Compound  System  Theory  Computed largest gap near E<sub>F</sub> [eV]  Computed E<sub>LUMO</sub> − E<sub>HOMO</sub> [eV]  Maximum local spin moment [μ_B]
Mg<sub>2</sub>MnCl<sub>6</sub>  ultrathin sheet  HSE06  5.052  5.052  4.622